Formula  Case  Method  Remark  Result
interstitial H defect near the a-SiO2/β-Ga2O3 interface with (010) orientation  0.6 Å from interface 2 in a-SiO2, bonded to 1 O for q = +1 and to 1 Ga for q = -1  TASK  one site in one model; a metastable level in HSE06; the same calculation in HSE06 missed its lab check  ε(0/-1) − E_VBM(β-Ga2O3) 1.08 eV
a-In–Ga–Zn–O with cation ratio In:Ga:Zn = 5:1:6  nearest metal to an H on metal at an O vacancy holding two H (charge 0)  LAK ΔSCF on r²SCAN geometries  not checked against measurements; a learned potential made the glass; most sites include a lasting rearrangement of the glass  mean In 3d core-level binding-energy shift over 4 In sites (relative to the In mean in the defect-free film) 0.00 eV; In 3d CLS (min. of 4 In sites, site BE minus average In BE in the defect-free film) -0.17 eV; shift in In 3d core-electron binding energy (ΔCEBE) from the In average of the film without defects, maximum of 4 indium sites 0.13 eV; 1-standard-deviation spread of the In 3d XPS chemical shift over the 4 sites at which that atom is indium 0.14 eV